Computed values

1. ordered Mg₀.₂₅Zn₀.₇₅Se in No. 215, Re atom occupying a Zn lattice site (Re_Zn), an ordered alloy: DFT-HSE06 nearest-neighbor Re-Se distance (charge state +3) 2.35 Å, Re off-site displacement, q = +3 0.02 Å, nearest-neighbor Re-Se distance (charge state +2) 2.39 Å, Re off-site displacement, q = +2 0.02 Å, nearest-neighbor Re-Se distance (charge state +1) 2.42 Å, Re off-site displacement, q = +1 0.01 Å